DFT results

NiMnRuO₄ (space group Imma); r2SCAN+U; B_0: 168 GPa
NaSrCd₂GeBi (space group P3m1); r2SCAN+rVV10; B_0: 42 GPa
Co6Ga5Ge (space group Cmmm); DFT-r2SCAN; B_0: 187 GPa
Fe3Pd4Al8 (space group Pm-3m); DFT-r2SCAN; B_0: 139 GPa
TeO₂ (space group I4̄2d); r2SCAN+D4; B_0: 61 GPa; vs lab value: TeO2 (tetragonal, P41212): bulk modulus 44.45 GPa (293 K, isothermal, Hill average from single-crystal constants, ultrasonic pulse)
Co5Ni2In11 (space group P1); DFT (LDA); B_0: 113 GPa
CuFe₃O₆ (space group Ia3̄); r2SCAN+U; B_0: 196 GPa
Zn2SnAs2Te (space group P3m1); r2SCAN+rVV10; B_0: 58 GPa
TmTe (space group Fm3̄m); DFT-r2SCAN; B_0: 72 GPa; vs lab value: bulk modulus 38 GPa (single crystal, 300 K, from (c11+2c12)/3)
BeB₂O₄ (space group Pna2₁); DFT-r2SCAN; B_0: 207 GPa
Ti₇Mn₈Al (space group Pm3̄m); DFT-r2SCAN; B_0: 79 GPa
ZnGa₂GeAs₄ (space group I4̄2m); DFT-r2SCAN; B_0: 71 GPa